Computed values

| Crystal | Space group | System | Method | Remark | Result |
|---|---|---|---|---|---|
| AlN | F-43m | Te substituting for N at an intrinsic stacking fault (ISF) on (111), charge state +1, relative to its bulk site on the lower-energy side of the polar fault | PBEsol on rescaled r2SCAN geometries (VASP) | not checked against measurements; uncertain by about 0.02 eV from the potential step across the fault | E_site (hexagonal stacking, 0.3 Å from the fault midplane toward the anion face) 0.578 eV; relative energy of the site with local hexagonal stacking 2.2 Å from the fault midplane on the cation-face side 0.078 eV; site energy at 4.7 Å from the fault center toward the cation face (cubic stacking) -0.227 eV |
| Si | Fd-3m | lithium interstitial at a coherent twin boundary (CTB) lying on (111), charge state +1, relative to its most stable bulk site | HSE06 on r2SCAN geometries (VASP) | not checked against measurements | segregation energy at a site with 6 silicon neighbours, 0.0 Å from the fault centre -0.118 eV |
| Cu | Fm-3m | foreign Mg atom on the (100) crystal face, (9 -1 1) vicinal without reconstruction, 11.4 Å wide terraces separated by steps running along [011], Mg–Mg spacing 7.6 Å parallel to the steps, with respect to Mg replacing an outermost-layer Cu atom midway between steps | r2SCAN+rVV10 on rescaled PBEsol geometries | not checked against measurements | site energy E_site of an impurity substituting for a host Cu atom in the step-edge row 0.01 eV; site energy for substitution of a top-layer Cu atom at the foot of the step 0.34 eV; energy of the adatom site at the step, with the extra Cu atom at its bulk chemical potential 0.06 eV; site energy as a terrace adatom (extra Cu atom referenced to the bulk) 0.61 eV |
| Al3Sc | Pm-3m | Mg substituting for Al at the (111) coherent twin boundary, reflection twin boundary, value at this site minus that at its bulk site | PBEsol on rescaled r2SCAN geometries (VASP) | not checked against measurements; the reference site may not be converged | E_seg (0.0 Å from the fault midplane, coordinated by 8 Al + 4 Sc) 0.021 eV; E_seg (2.3 Å from the fault midplane, coordinated by 8 Al + 4 Sc) 0.010 eV |